Computed values

We ran r²SCAN on tetragonal MoPt (P4/nmm, tetragonal) and found that its ρλ perpendicular to the c-axis is 6.751 10⁻¹⁶ Ω m² and its bulk resistivity × MFP, c direction is 15.03 10⁻¹⁶ Ω m².
When NbRuSi (P4/nmm) is calculated with PBEsol, the ρλ perpendicular to the c-axis is 9.089 10⁻¹⁶ Ω m², the bulk resistivity × MFP, c direction is 19.94 10⁻¹⁶ Ω m², the Poisson's ratio ν_H in the Hill approximation is 0.322, the longitudinal acoustic velocity (polycrystalline average) is 6.382 km s⁻¹, the isotropic aggregate V_S is 3.269 km s⁻¹ and the Debye temperature derived from elastic moduli is 442.4 K.
When hexagonal ZrMgSi (P-6m2, hexagonal) (at the lattice parameters of ZrZnSi) is calculated with r²SCAN, the ρλ perpendicular to the c-axis is 50.78 10⁻¹⁶ Ω m² and the bulk resistivity × MFP, c direction is 48.46 10⁻¹⁶ Ω m².
We ran PBEsol on trigonal BaSi2 (P-3m1, trigonal) (+0.75% biaxial strain parallel to (0001)) and found that its ρλ perpendicular to the c-axis is 18.24 10⁻¹⁶ Ω m², its bulk resistivity × MFP, c direction is 26.01 10⁻¹⁶ Ω m², its energy difference ΔE with respect to the unstrained lattice is 1.159 meV atom⁻¹ and its mean in-plane normal stress in the tension-positive convention is 0.927 GPa.
When trigonal AuCuCoSn (P3m1, trigonal) (pressure: 5 GPa) is calculated with PBEsol, the ρλ perpendicular to the c-axis is 11.21 10⁻¹⁶ Ω m² and the bulk resistivity × MFP, c direction is 15.18 10⁻¹⁶ Ω m².
When LaCu2B2C (I4/mmm) is calculated with PBEsol, the ρλ perpendicular to the c-axis is 10.87 10⁻¹⁶ Ω m², the bulk resistivity × MFP, c direction is 11.69 10⁻¹⁶ Ω m², the Poisson's ratio ν_H in the Hill approximation is 0.300, the longitudinal acoustic velocity (polycrystalline average) is 5.787 km s⁻¹, the isotropic aggregate V_S is 3.093 km s⁻¹ and the Debye temperature derived from elastic moduli is 447.6 K.
When hexagonal BaSr (P-6m2, hexagonal) is calculated with GAM, the ρλ perpendicular to the c-axis is 47.25 10⁻¹⁶ Ω m² and the bulk resistivity × MFP, c direction is 24.52 10⁻¹⁶ Ω m².
We ran r²SCAN on hexagonal WCu (P63/mmc, hexagonal) and found that its ρλ perpendicular to the c-axis is 9.193 10⁻¹⁶ Ω m² and its bulk resistivity × MFP, c direction is 6.944 10⁻¹⁶ Ω m².
When tetragonal Y2ScAg (P4mm, tetragonal) (at the lattice parameters of Y2ScZn) is calculated with PBEsol, the ρλ perpendicular to the c-axis is 10.50 10⁻¹⁶ Ω m² and the bulk resistivity × MFP, c direction is 21.17 10⁻¹⁶ Ω m².
When tetragonal ZrAl2Ge (I4/mmm, tetragonal) is calculated with r²SCAN, the ρλ perpendicular to the c-axis is 16.04 10⁻¹⁶ Ω m² and the bulk resistivity × MFP, c direction is 11.61 10⁻¹⁶ Ω m².
When tetragonal TaAg2In (P4mm, tetragonal) is calculated with r²SCAN, the ρλ perpendicular to the c-axis is 13.09 10⁻¹⁶ Ω m² and the bulk resistivity × MFP, c direction is 20.40 10⁻¹⁶ Ω m².
When tetragonal MgVRu2 (P4/mmm, tetragonal) is calculated with r²SCAN, the ρλ perpendicular to the c-axis is 8.430 10⁻¹⁶ Ω m² and the bulk resistivity × MFP, c direction is 16.41 10⁻¹⁶ Ω m².
When Ir2Cu (I4/mmm) is calculated with r²SCAN, the ρλ perpendicular to the c-axis is 7.252 10⁻¹⁶ Ω m² and the bulk resistivity × MFP, c direction is 7.622 10⁻¹⁶ Ω m².
When IrCu (P4/nmm) (on the lattice of AgCu) is calculated with PBEsol, the ρλ perpendicular to the c-axis is 10.30 10⁻¹⁶ Ω m² and the bulk resistivity × MFP, c direction is 12.46 10⁻¹⁶ Ω m².
We ran PBEsol on L10 PtCd and found that its ρλ perpendicular to the c-axis is 12.20 10⁻¹⁶ Ω m² and its bulk resistivity × MFP, c direction is 8.854 10⁻¹⁶ Ω m².
When trigonal Pt2CuB (P-3m1, trigonal) (at the lattice parameters of Pt2AgB) is calculated with PBEsol, the ρλ perpendicular to the c-axis is 16.42 10⁻¹⁶ Ω m² and the bulk resistivity × MFP, c direction is 11.29 10⁻¹⁶ Ω m².